A surface N atom (bonded to 2 H and Si, and to Al of the adsorbate; donating 2 H bonds to N; 0.1 Å above the adsorbate-free surface's top heavy atom) beside intact adsorbed AlMe3 on β-Si₃N₄ (10-10) with surface densities of 4.5 nm⁻² for NH₂ and 4.5 nm⁻² for NH (adsorbed at an areal density of 0.76/nm²) was studied in r²SCAN+rVV10, where its N–H bond length equals 1.03 Å, its N–Si bond length equals 1.78 Å, its N–Al bond length to the adsorbate equals 2.03 Å and its H···N length of the shortest donated hydrogen bond equals 1.97 Å.
An N atom (bonded to H, C and Si, and to Ga of the surface) of intact adsorbed SiH2(NHtBu)2 on amorphous InGaZnO₄ with a surface OH density of 6.9 nm⁻² (adsorbed at an areal density of 0.43/nm²) was studied in r²SCAN+rVV10 (remark: one small patch, and a learned potential made the glass; the surface is metastable, as it has a lower form; a bond of the surface opens), where its N–H bond length equals 1.02 Å, its N–C bond length equals 1.52 Å, its N–Si bond length equals 1.95 Å, its nitrogen–gallium bond distance to the surface equals 1.98 Å and its height z (z = 0 at the top heavy atom of the adsorbate-free surface) equals 0.8 Å.
Within r²SCAN+rVV10, an N atom (bonded to H, N and C) of intact adsorbed benzotriazole on p(2×2) asymmetric-dimer reconstruction of clean Ge(100) (adsorbed at an areal density of 0.78/nm²) is found to have a N–H bond length of 1.03 Å, a r(N-N) of 1.32 Å, a N–C bond length of 1.36 Å and a height z (z = 0 at the top heavy atom of the adsorbate-free surface) of 2.0 Å.
Within r²SCAN+rVV10, an N atom (bonded to H and 2 C; donating an H bond to O) of intact adsorbed pyrrole on hydroxylated monoclinic ZrO₂ (-111) facet with 4.5 μ-OH groups per nm² (adsorbed at an areal density of 0.75/nm²) is found to have a N–H bond length of 1.02 Å, a shortest N–C bond of 1.36 Å, a longest N–C bond of 1.37 Å, a H-bond distance between its own H and the accepting O atom of 1.85 Å and a height z (z = 0 at the top heavy atom of the adsorbate-free surface) of 1.4 Å.
Within r²SCAN+rVV10, an N atom (bonded to 2 H and C, and to Ru of the surface) of intact adsorbed MeNH2 on Ru(0001) with 1 ML of H in fcc sites (adsorbed at an areal density of 0.99/nm²) is found to have a N–H bond length of 1.02 Å, a N–C bond length of 1.47 Å, a nitrogen–ruthenium bond distance to the surface of 2.39 Å and a height z (z = 0 at the top heavy atom of the adsorbate-free surface) of 2.5 Å.
A surface N atom (bonded to H and 3 Ta, and to Hf of the adsorbate; 0.1 Å above the adsorbate-free surface's top heavy atom; one of 2 alike) beside the adsorbed product of the step N-H* + Hf(NMe2)4 → N-Hf(NMe2)3* + HNMe2 on θ-TaN(0001), with a full layer of NH in the places of the next N (adsorbed at an areal density of 1.12/nm²) was studied in r²SCAN+rVV10 (remark: an idealized termination; the program warned about the relaxation's electronic state; the product may have lower forms), where its N–H bond length equals 1.02 Å, its shortest N–Ta bond equals 2.12 Å, its longest N–Ta bond equals 2.17 Å and its N–Hf bond length to the adsorbate equals 2.46 Å.
Within r²SCAN+rVV10, an N atom (in C8H26HfN4; bonded to H, 2 C and Hf; donating an H bond to O; one of 2 alike) of reacted Hf(NMe2)4 (turned into C8H26HfN4 (with H2 from the slab, on O)) on hydroxylated β-Ga2O3(010), with 5.8 terminal OH and 5.8 bridging OH per nm² (coverage 0.73 per nm²) (remark: other products may be lower) is found to have a N–H bond length of 1.04 Å, a N–C bond length of 1.47 Å, a N–Hf bond length of 2.32 Å, a H-bond distance between its own H and the accepting O atom of 1.73 Å and a height z (z = 0 at the top heavy atom of the adsorbate-free surface) of 0.8 Å.
Within r²SCAN+rVV10, a surface N atom (bonded to 2 H and Al, and to Mo of the adsorbate; 0.1 Å above the adsorbate-free surface's top heavy atom) beside intact adsorbed MoO2Cl2 on AlN(10-10) with one NH₂ on each surface Al atom and one H on each surface N atom (adsorbed at an areal density of 1.08/nm²) is found to have a N–H bond length of 1.02 Å, a N–Al bond length of 1.86 Å and a N–Mo bond length to the adsorbate of 2.41 Å.
An N atom (bonded to 2 H and Si, and to Cu of the surface) of intact adsorbed SiMe3(NH2) on adsorbate-free Cu(111) (adsorbed at an areal density of 1.14/nm²) was studied in r²SCAN+rVV10, where its N–H bond length equals 1.02 Å, its N–Si bond length equals 1.79 Å, its nitrogen–copper bond distance to the surface equals 2.12 Å and its height z (z = 0 at the top heavy atom of the adsorbate-free surface) equals 2.3 Å.